When an N vacancy near the interface of Al2SiO5 on GaN(0001) (0.8 Å into the GaN from interface 2, the N face, (000-1), of GaN against Al2SiO5) is calculated with HISS (remark: one site in one model; one charge is only metastable; includes a wider rearrangement of the stack; the same calculation in HSE06 missed its lab check), the transition level above valence band of GaN (0/-1) is 4.12 eV.

When an O atom (bonded to H and C; donating an H bond to O) of intact adsorbed 2,2,6,6-tetramethyl-3,5-heptanedione (enol) on bare Cu(111) surface (coverage 0.67 per nm²) is calculated with RPBE ΔSCF on r2SCAN+rVV10 geometries (remark: its lab check passed, but had no case like this), the core-level O 1s binding energy (from the Fermi level, calibrated to one measured line) is 532.81 eV.

When [Ru(CH2N5)(OH)(H2O)4](aq) (octahedral, singlet, ligand bound by 1 ring N; ligand, in any protonation state: 5-aminotetrazolate) is calculated with B3LYP-D4/C-PCM with no outer waters, the highest harmonic wavenumber is 3820 cm-1.

When the homogeneous gas-phase protolytic reaction between Ti(NH2)3Cl and NH3 producing Ti(NH2)4 and HCl is calculated with ωB97M-V//ωB97X-D3(BJ) (remark: this method missed its lab check on transition metals' reaction enthalpies), the reaction enthalpy at 298 K is 98.9 kJ/mol, the Gibbs energy of reaction at 100 °C and 1 bar is 97.5 kJ/mol, the Gibbs energy of reaction at 200 °C and 1 bar is 96.8 kJ/mol, the Gibbs energy of reaction at 300 °C and 1 bar is 95.8 kJ/mol and the Gibbs energy of reaction at 400 °C and 1 bar is 94.6 kJ/mol.

When gaseous WOF4(OMe2) (name: (dimethyl ether)tetrafluorooxotungsten) is calculated with binary-encounter-Bethe (BEB) theory on G0W0 levels//ωB97X-D3(BJ) (remark: not checked against measurements), the total electron-impact ionization cross section at 100 eV is 17.4 Å², the total electron-impact ionization cross section at 200 eV is 15.4 Å², the total electron-impact ionization cross section at 500 eV is 9.83 Å² and the total electron-impact ionization cross section at 1000 eV is 6.18 Å².

When interstitial-type O defect near the boundary of non-crystalline SiO2 on non-crystalline InGaZnO4 (1.8 Å into the amorphous InGaZnO4 from interface 1, bonded to 1 In + 1 Si + 1 Zn at charge +2, bonded to 1 In + 1 Si + 1 Zn at charge -2) is calculated with HISS (remark: one site in one model; shallow levels aren't counted; includes a wider rearrangement of the stack; the defect moves or rebonds away from this site; its depth differs with its charge), the stable charge with the Fermi level at the VBM of amorphous InGaZnO4 is 2 e and the stable charge with the Fermi level at the CBM of amorphous InGaZnO4 is -2 e.

When an O atom (bonded to 3 In and 1 Zn at 1.98 to 2.24 Å) in amorphous oxide with a metal composition of In:Ga:Zn = 2:3:1 (defect-free, quenched sample 3) is calculated with r²SCAN (remark: such values missed their lab check; a learned potential made the glass), the quadrupole coupling C_Q of ¹⁷O is 2.28 MHz and the field-gradient asymmetry η is 0.83.

We ran r2SCAN ΔSCF on an O atom (bonded to 3 Hf at 2.07 to 2.16 Å; 4.0 Å from the defect's centre; 4.4 Å into the monoclinic HfO2(010) from the electrode's outer plane) at C on O's site (1.4 Å outside the electrode's outer plane) in a stack of W(110)/m-HfO2(010)/W(110) MIM stack (remark: atoms' shifts narrowly missed their lab check; one small model of the interface; atoms move off their sites; the shift's zero is unsure by a few tenths of an eV) and found that its core-level O 1s binding-energy shift (relative to the mean line 3 to 5.5 Å from the metal in the monoclinic HfO2(010) without the defect) is -0.10 eV.

We ran HSE06 on r2SCAN geometries on an In atom (bonded to 6 O at 2.04 to 2.53 Å) in In2O3 in the amorphous phase (defect-free, quenched sample 6) (remark: such values missed their lab check, which had only other elements; a learned potential made the glass; the sign means little, as η is near 1) and found that its quadrupole coupling C_Q of ¹¹⁵In is 218 MHz.

When B_i in ZrN [Fm-3m] (B takes a site of N and pushes that atom out, under 1 bar each of B2H6 and H2, if no compound forms) is calculated with r2SCAN+rVV10 on rescaled r2SCAN geometries (remark: not checked against measurements), the log10 of the solubility in B atoms per host atom (100 °C) is -40.8, the log10 of the solubility in B atoms per host atom (400 °C) is -20.1 and the log10 of the solubility in B atoms per host atom (800 °C) is -10.4.

When the band of the O-H stretch of hydrogen-bonded OH bonded to Ga (one mode per cell) at the reacting site after the step O-H* + MoO2Cl2 → O-MoO2Cl* + HCl on GaAs(110) with 1 ML OH atop surface Ga and 1 ML H atop surface As (one per site) (1.4 nm² cell) is calculated with rev-vdW-DF2 (remark: the product may have lower forms), the mean length of the stretching bonds is 0.982 Å.

When a slab model of the orthorhombic Pbcn Hf0.5Zr0.5O2 (100) surface (free-standing, 6 cation layers) (indexed on a 4.9 × 5.7 × 5.2 Å cell, Hf and Zr in alternate planes, with 1 × (O replaced by NH) on each face per 30 Å² cell) is calculated with PBEsol on r2SCAN+rVV10 geometries (remark: not checked against measurements; it may have no barrier to the lower form; only metastable), the surface energy (mean of both faces, relative to the crystal and free NH3 and H2O at 0 K) is 2.42 J/m2 and the energy relative to the bulk monoclinic (P21/c) phase and free NH3 and H2O at 0 K is 894.1 meV per cation.

When the Si vacancy on the Pd-terminated (11-20) surface of Fe2P-type Pd2Si (ideal cut, lowest-energy termination) is calculated with r²SCAN (remark: not checked against measurements; its lowest form is Pd vacancy plus Pd on Si's site; a lower path may exist; this ideal face wouldn't be stable in equilibrium; the crystal distorts easily, so it may depend on the cell), the magnitude of the saddle's imaginary frequency (across [001]) is 2.6 THz.

When the aqueous cleavage of the Si-N bond of Si(SiH3)3-NHSiH3 (a cluster model of silicon-rich nitride) by H3PO4 (3 further explicit waters, etchant at 1 mol/L, direct path with no adduct) is calculated with ωB97M-V/C-PCM//B3LYP-D4 (remark: this method missed its lab check), the Gibbs energy of the reactant complex relative to the separated reactants (25 °C) is 34.2 kJ/mol and the Gibbs energy of the product complex relative to the separated reactants (25 °C) is -20.9 kJ/mol.

We ran r2SCAN+rVV10 on a stack of two identically oriented MgI2 monolayers in the AbC BcA arrangement (sites lettered from the bottom, anions in capitals) (remark: not checked against measurements) and found that its energy relative to AbC AbC stacking is 1.82 meV per unit cell.

We ran HSE on interstitial-type O defect near the boundary of non-crystalline Al2O3 on non-crystalline InGaZnO4 (3.0 Å into the amorphous InGaZnO4 from interface 2, bonded to 1 In + 1 O + 1 Zn at charge 0, bonded to 1 Al + 2 In + 1 Zn at charge -2) (remark: one site in one model; a metastable level; includes a wider rearrangement of the stack; not converged with the cell's size; its depth differs with its charge; this method missed its lab check; includes rebonding) and found that its vertical level above valence band of amorphous InGaZnO4 (charge -1 to -2) is 3.02 eV, its relaxation energy after the vertical transition (charge -1 to -2) is 1.93 eV and its mass-weighted displacement ΔQ between the charge states (-1/-2) is 8.7 amu^½ Å.

When the gas-phase dissociation LaCl3(NCMe) → LaCl3 + MeCN (NCMe: acetonitrile) is calculated with CCSD(T)//ωB97X-D3(BJ) (remark: not checked against measurements), the bond dissociation energy at 0 K is 1.15 eV.

When a shorted capacitor of wurtzite Al0.67Sc0.33N (0001) between W(110) electrodes (8 cation planes thick, ordered alloy with zigzag chains of the rarer cation, bcc W strained to fit the film, abrupt single-domain model, with 1/3 N removed for each outermost cation at its top interface, polarized toward the top interface) is calculated with PBEsol on r2SCAN+rVV10 geometries (remark: not checked against measurements), the out-of-plane electric field in the film (negative if it opposes the polarization) is 0.8 MV/cm.

When the aqueous equilibrium [Ce(C3H2O4)(H2O)8]⁺ + C3H2O4²⁻ ⇌ [Ce(C3H2O4)2(H2O)4]⁻ + 4 H2O (ligand, in any protonation state: malonate) is calculated with r2SCAN-D4/SMD//B3LYP-D4 with 12 explicit outer waters (remark: the same calculation in ωB97M-V/SMD missed its lab check; the method's mean absolute error on like measurements is 2.9 log units; Ce's f orbital was held fixed, which can move it by several kJ/mol), the log10 of the binding constant at 25 °C is 4.7.

We ran RPBE ΔSCF on r2SCAN+rVV10 geometries on a C atom (in C5MoO5; bonded to O and Mo, and to Pt of the surface; one of 3 alike) of reacted Mo(CO)6 (split into C5MoO5 (on Pt) and CO (on Pt)) on bare Pt(111) surface (coverage 0.94 per nm²) (remark: not checked against measurements; other products may be lower) and found that its core-level C 1s binding-energy shift (relative to C bonded to O and Mo in gaseous hexacarbonylmolybdenum, after adding the adsorbate-free surface's work function) is -2.32 eV.

When Ta_i in a-SiN:H ([H] = 20 at.%) (mean over cells' lowest sites) is calculated with HSE06 on r2SCAN geometries (remark: not checked against measurements; the glass is a bond-switching model; the guest binds to a flaw of the glass in some cells), the transition level above valence band (+4/+2) is 1.20 eV.

When N diffusion along the Σ11 (332)[1-10] symmetric tilt grain boundary in bcc Ta is calculated with RPBE (remark: the same calculation in r2SCAN missed its lab check), the segregation energy from its most stable site in bulk Ta (negative if bound) is -0.51 eV.

When C_O in MgO (net spin 0 μB at charge +4 and 1 μB at charge +3) is calculated with HSE (remark: it has rearranged away from the named sites; one charge is never the lowest (negative U); an unsure charge correction; the carrier changes its orbital on the way; from an extrapolated curve; such barriers missed their lab check, and real ones can be far lower), the classical capture barrier from the configuration-coordinate curves (electron capture at charge +4) is 0.00 eV.

We ran r²SCAN on the 13 O atoms (those within 4 Å of the defect) at an O vacancy (charge +2; the missing O was bonded to 5 Zn; nearest metals Zn at 2.0 Å, Zn at 2.1 Å, Zn at 2.1 Å, Zn at 2.5 Å and Zn at 2.5 Å) in amorphous In-Zn oxide (In:Zn = 1:2) (remark: not checked against measurements; a learned potential made the glass; includes a lasting rearrangement of the glass; without the cell's charged background, about 0.2 eV higher per unit of positive charge) and found that its mean initial-state O 1s binding-energy shift (relative to the same atoms without the defect) is -0.04 eV.